Computed values

[rev-vdW-DF2] H-terminated diamond(111), with one H on each top C atom, ordered monolayer of the alkyne C12H5F17 (C-H* + R-C≡CH → C-CH=CHR*, R = 1H,1H,2H,2H-perfluorodecyl), 3.04 × 10¹⁴ molecules/cm², 1 per cell: no. of gauche bonds in tails = 0 per cell, mean number of adsorbate–substrate bonds = 1 per molecule, bond length from the molecule's C to the surface's C = 1.53 Å
[rev-vdW-DF2] pristine (101̄0) surface of wurtzite ZnO, ordered monolayer of the thiol C11H24S (R-SH → RS* + H*, R = undecyl, H* on a surface anion), 3.98 × 10¹⁴ molecules/cm², 2 per cell: no. of gauche bonds in tails = 0 per cell, mean number of adsorbate–substrate bonds = 1.5 per molecule, mean molecule–substrate sulfur–zinc bond distance = 2.34 angstrom
[rev-vdW-DF2] bare AlN(10-10), ordered monolayer of the carboxylic acid C5H10O2 (R-COOH → RCOO* + H*, R = butyl, H* on a surface anion), 4.32 molecules per nm², 2 per cell: no. of gauche bonds in tails = 0 per cell, mean number of adsorbate–substrate bonds = 1.5 per molecule, mean molecule–substrate oxygen–aluminum bond distance = 1.84 angstrom
[rev-vdW-DF2] bare Co(0001) substrate, ordered monolayer of the carboxylic acid C19H38O2 (R-COOH → RCOO* + ½ H2, R = octadecyl), 5.44 × 10¹⁴ molecules/cm², 2 per cell: no. of gauche bonds in tails = 0 per cell, mean number of adsorbate–substrate bonds = 2 per molecule, mean molecule–substrate oxygen–cobalt bond distance = 1.98 angstrom
[rev-vdW-DF2] bare Ta(110), ordered monolayer of the amine C12H27N (R-NH2 → RNH2*, R = dodecyl), 4.35 molecules per nm², 1 per cell: no. of gauche bonds in tails = 0 per cell, mean number of adsorbate–substrate bonds = 1 per molecule, d(N_mol–Ta_surf) = 2.34 angstrom
[rev-vdW-DF2] bare Cu(110) substrate, ordered monolayer of the phosphonic acid C18H39O3P (R-PO(OH)2 → RPO3H* + ½ H2, R = octadecyl), 3.72 × 10¹⁴ molecules/cm², 1 per cell: no. of gauche bonds in tails = 0 per cell, mean number of adsorbate–substrate bonds = 3 per molecule, mean molecule–substrate oxygen–copper bond distance = 2.06 angstrom
[rev-vdW-DF2] Ge(111):H (1 H per topmost Ge), ordered monolayer of the alkyne C20H38 (Ge-H* + R-C≡CH → Ge-CH=CHR*, R = octadecyl), 4.81 × 10¹⁴ molecules/cm², 2 per cell: no. of gauche bonds in tails = 0 per cell, mean number of adsorbate–substrate bonds = 1 per molecule, mean molecule–substrate carbon–germanium bond distance = 1.96 angstrom
[rev-vdW-DF2] bare Mo(110) substrate, ordered monolayer of the sulfonic acid C10H5F17O3S (R-SO3H → RSO3* + ½ H2, R = 1H,1H,2H,2H-perfluorodecyl), 2.38 × 10¹⁴ molecules/cm², 1 per cell: no. of gauche bonds in tails = 0 per cell, mean number of adsorbate–substrate bonds = 3 per molecule, mean molecule–substrate oxygen–molybdenum bond distance = 2.25 angstrom
[rev-vdW-DF2] bare β-Ga2O3(010), ordered monolayer of the phosphonic acid C4H11O3P (R-PO(OH)2 → RPO3H* + H*, R = butyl, H* on a surface anion), 2.91 molecules per nm², 2 per cell (remark: protons moved, so the layer isn't quite the equation's product; includes a rearrangement of the surface): no. of gauche bonds in tails = 0 per cell, mean number of adsorbate–substrate bonds = 2.5 per molecule, mean molecule–substrate oxygen–gallium bond distance = 1.99 angstrom
[rev-vdW-DF2] (1̄11) face of bare monoclinic ZrO₂, ordered monolayer of the thiol C11H22S (R-SH → RS* + H*, R = undec-10-enyl, H* on a surface anion), 2.25 × 10¹⁴ molecules/cm², 1 per cell: no. of gauche bonds in tails = 0 per cell, mean number of adsorbate–substrate bonds = 2 per molecule, mean molecule–substrate sulfur–zirconium bond distance = 2.76 angstrom
[rev-vdW-DF2] bare θ-TaN(0001), Ta termination, ordered monolayer of the thiol C8H18S (R-SH → RS* + ½ H2, R = octyl), 3.84 × 10¹⁴ molecules/cm², 2 per cell: no. of gauche bonds in tails = 0 per cell, mean number of adsorbate–substrate bonds = 3 per molecule, mean molecule–substrate sulfur–tantalum bond distance = 2.54 angstrom
[rev-vdW-DF2] bare Re(0001) substrate, ordered monolayer of the phosphonic acid C4H11O3P (R-PO(OH)2 → RPO3H* + ½ H2, R = butyl), 4.36 × 10¹⁴ molecules/cm², 2 per cell: no. of gauche bonds in tails = 0 per cell, mean number of adsorbate–substrate bonds = 3 per molecule, mean molecule–substrate oxygen–rhenium bond distance = 2.28 angstrom
[rev-vdW-DF2] Al₂O₃(11̄02) (α phase, clean surface), ordered monolayer of the amine C18H39N (R-NH2 → RNH2*, R = octadecyl), 4.11 × 10¹⁴ molecules/cm², 1 per cell: no. of gauche bonds in tails = 0 per cell, mean number of adsorbate–substrate bonds = 1 per molecule, d(N_mol–Al_surf) = 2.02 angstrom
[rev-vdW-DF2] clean ZrN(100) surface, ordered monolayer of the carboxylic acid C9H18O2 (R-COOH → RCOO* + ½ H2, R = octyl), 4.77 × 10¹⁴ molecules/cm², 1 per cell: no. of gauche bonds in tails = 0 per cell, mean number of adsorbate–substrate bonds = 2 per molecule, mean molecule–substrate oxygen–zirconium bond distance = 2.20 angstrom
[rev-vdW-DF2] bare Al(111) substrate, ordered monolayer of the amine C8H19N (R-NH2 → RNH2*, R = octyl), 3.63 × 10¹⁴ molecules/cm², 1 per cell: no. of gauche bonds in tails = 0 per cell, mean number of adsorbate–substrate bonds = 1 per molecule, d(N_mol–Al_surf) = 2.14 angstrom
[rev-vdW-DF2] clean MgO(100) surface, ordered monolayer of the alcohol C8H18O (R-OH → RO* + H*, R = octyl, H* on a surface anion), 4.55 × 10¹⁴ molecules/cm², 2 per cell (remark: protons moved, so the layer isn't quite the equation's product): no. of gauche bonds in tails = 0 per cell, mean number of adsorbate–substrate bonds = 1 per molecule, mean molecule–substrate oxygen–magnesium bond distance = 2.08 angstrom
[rev-vdW-DF2] bare Ag(111), ordered monolayer of the alkyne C20H38 (R-C≡CH → RCC* + ½ H2, R = octadecyl), 5.56 molecules per nm², 2 per cell: no. of gauche bonds in tails = 0 per cell, mean number of adsorbate–substrate bonds = 3.5 per molecule, mean molecule–substrate carbon–silver bond distance = 2.38 angstrom
[rev-vdW-DF2] adsorbate-free rutile-type GeO₂(110), ordered monolayer of the amine C18H39N (R-NH2 → RNH2*, R = octadecyl), 3.74 × 10¹⁴ molecules/cm², 2 per cell (remark: sensitive to the slab's thickness): no. of gauche bonds in tails = 0 per cell, mean number of adsorbate–substrate bonds = 1 per molecule, mean molecule–substrate nitrogen–germanium bond distance = 2.11 angstrom
[rev-vdW-DF2] bare Rh(111) substrate, ordered monolayer of the alcohol C8H18O (R-OH → RO* + ½ H2, R = octyl), 4.02 × 10¹⁴ molecules/cm², 1 per cell: no. of gauche bonds in tails = 0 per cell, mean number of adsorbate–substrate bonds = 3 per molecule, mean molecule–substrate oxygen–rhodium bond distance = 2.14 angstrom
[rev-vdW-DF2] bare TiN(100), ordered monolayer of the carboxylic acid C12H25NO2 (R-COOH → RCOO* + ½ H2, R = 11-aminoundecyl), 3.2 molecules per nm², 2 per cell: no. of gauche bonds in tails = 0 per cell, mean number of adsorbate–substrate bonds = 2 per molecule, mean molecule–substrate oxygen–titanium bond distance = 2.08 angstrom
[rev-vdW-DF2] bare NiAl(110), ordered monolayer of the carboxylic acid C9H18O2 (R-COOH → RCOO* + ½ H2, R = octyl), 4.33 molecules per nm², 1 per cell: no. of gauche bonds in tails = 0 per cell, mean number of adsorbate–substrate bonds = 2 per molecule, mean molecule–substrate oxygen–aluminum bond distance = 1.90 angstrom
[rev-vdW-DF2] (001) face of bare monoclinic HfO₂, ordered monolayer of the phosphonic acid C11H23O3P (R-PO(OH)2 → RPO3H* + H*, R = undec-10-enyl, H* on a surface anion), 3.79 × 10¹⁴ molecules/cm², 1 per cell (remark: includes a rearrangement of the surface): no. of gauche bonds in tails = 0 per cell, mean number of adsorbate–substrate bonds = 3 per molecule, mean molecule–substrate oxygen–hafnium bond distance = 2.28 angstrom
[rev-vdW-DF2] pristine (101) face of TiO₂ in the anatase structure, ordered monolayer of the carboxylic acid C13H23F3O2 (R-COOH → RCOO* + H*, R = 12,12,12-trifluorododecyl, H* on a surface anion), 3.45 × 10¹⁴ molecules/cm², 2 per cell: no. of gauche bonds in tails = 0 per cell, mean number of adsorbate–substrate bonds = 1.5 per molecule, mean molecule–substrate oxygen–titanium bond distance = 2.05 angstrom
[rev-vdW-DF2] clean GaN(101̄0) surface, ordered monolayer of the sulfonic acid C8H18O3S (R-SO3H → RSO3* + H*, R = octyl, H* on a surface anion), 3.04 × 10¹⁴ molecules/cm², 1 per cell: no. of gauche bonds in tails = 0 per cell, mean number of adsorbate–substrate bonds = 2 per molecule, mean molecule–substrate oxygen–gallium bond distance = 2.00 angstrom
[rev-vdW-DF2] bare Ni(111), ordered monolayer of the alcohol C10H5F17O (R-OH → RO* + ½ H2, R = 1H,1H,2H,2H-perfluorodecyl), 2.75 molecules per nm², 1 per cell: no. of gauche bonds in tails = 0 per cell, mean number of adsorbate–substrate bonds = 3 per molecule, mean molecule–substrate oxygen–nickel bond distance = 1.95 angstrom